First-principles data

With hybrid DFT (HSE06), we obtain for interstitial Ru in wurtzite GaN (P63mc) (charge +1, spin 1/2, about Cs symmetry, nucleus: Ga with 4 N at 1.94 to 1.95 Å, 4.12 Å from the atom with the most spin, mean of 2 alike) (remark: this charge is never the stable one; the isotropic part lacks core polarization) an A_iso(⁶⁹Ga) of 27.9 MHz and a ⁶⁹Ga anisotropic hyperfine parameter b (A∥ = a + 2b) of 0.92 MHz. With hybrid DFT (HSE06), we obtain for the S(O)–Ga(Si) pair in alpha-quartz SiO₂ (P3₂21) (charge 0, spin 1/2, about C1 symmetry, nucleus: Ga with 3 O at 1.76 to 1.79 Å and 1 S at 2.34 Å, part of the defect, 2.34 Å from the atom with the most spin) (remark: the isotropic part lacks core polarization) an A_iso(⁶⁹Ga) of -40.6 MHz and a ⁶⁹Ga anisotropic hyperfine parameter b (A∥ = a + 2b) of -1.92 MHz. Calculations on the V(Ga)–Ca(Ga) pair in β-Ga₂O₃ (charge -1, spin 1/2, on the Ga site with 4 O at a mean 1.84 Å and the Ga site with 6 O at a mean 2.00 Å, about C1 symmetry, nucleus: Ga with 5 O at 1.87 to 2.05 Å, 3.85 Å from the atom with the most spin) with r2SCAN on HSE06 geometries (remark: the isotropic part lacks core polarization; in a test radical the isotropic part was over 25% off the all-electron value) yield an A_iso(⁶⁹Ga) of -7.53 MHz and a ⁶⁹Ga anisotropic hyperfine parameter b (A∥ = a + 2b) of 0.61 MHz. With hybrid DFT (HSE06), we obtain for the Li(Zn)–Ga(Zn) pair in monoclinic InGaZnO₄ (P2/m) (Ga and Zn ordered in rows, charge +1, spin 1/2, about C1 symmetry, nucleus: Ga with 4 O at 1.83 to 1.88 Å, 2.65 Å from the atom with the most spin) (remark: the isotropic part lacks core polarization) an A_iso(⁶⁹Ga) of -37.0 MHz and a ⁶⁹Ga anisotropic hyperfine parameter b (A∥ = a + 2b) of -0.50 MHz. With r2SCAN on HSE06 geometries, we obtain for interstitial W in zinc-blende GaAs (F-43m) (charge +3, spin 3/2, about Td symmetry, nucleus: Ga with 4 As at 2.37 to 2.53 Å and 1 W at 2.69 Å, 2.69 Å from the atom with the most spin, mean of 4 alike) (remark: the isotropic part lacks core polarization; in a test radical the isotropic part was over 25% off the all-electron value) an A_iso(⁶⁹Ga) of -40.0 MHz and a ⁶⁹Ga anisotropic hyperfine parameter b (A∥ = a + 2b) of -0.42 MHz. With PBEsol on HSE06 geometries, we obtain for the Oᵢ–Ga(Al) pair in α-Al₂O₃ (R3̄c) (charge -1, spin 1/2, about C1 symmetry, nucleus: Ga with 6 O at 1.90 to 2.15 Å, part of the defect, 4.08 Å from the atom with the most spin) (remark: this charge is never the stable one; the isotropic part lacks core polarization) an A_iso(⁶⁹Ga) of -21.6 MHz and a ⁶⁹Ga anisotropic hyperfine parameter b (A∥ = a + 2b) of 3.66 MHz. With r2SCAN on HSE06 geometries, we obtain for the V(P)–Mg(Ga) pair in GaP (charge -1, spin 1/2, about Cs symmetry, nucleus: Ga with 3 P at 2.38 to 2.46 Å, 3.62 Å from the atom with the most spin, mean of 2 alike) (remark: the isotropic part lacks core polarization; in a test radical the isotropic part was over 25% off the all-electron value) an A_iso(⁶⁹Ga) of 358 MHz and a ⁶⁹Ga anisotropic hyperfine parameter b (A∥ = a + 2b) of 11.8 MHz. Calculations on the V(O)–Ga(Ti) pair in rutile TiO₂ (charge 0, spin 1/2, about C1 symmetry, nucleus: Ga with 5 O at 1.83 to 1.95 Å, part of the defect, 7.3 Å from the atom with the most spin) with DD-PBE0 on HSE06 geometries (remark: the defect's images may have set the spin's place; the isotropic part lacks core polarization) yield an A_iso(⁶⁹Ga) of 0.69 MHz and a ⁶⁹Ga anisotropic hyperfine parameter b (A∥ = a + 2b) of -0.03 MHz.